r2SCAN run on Ag at the Σ9 (114)[1-10] symmetric tilt grain boundary in fcc Cu, substituting for Cu 0.6 Å from the boundary plane, one solute atom per 1.08 nm² (remark: this method missed its lab check) finished: segregation energy from substitutional solution in bulk copper (negative when the solute is bound) = 0.01 eV